DFT results

WC predicts that Al15SiP12As4 in Imm2 (remark: doubtful) has a largest local spin magnetic moment μ<sub>spin</sub> of 0.045 μ_B.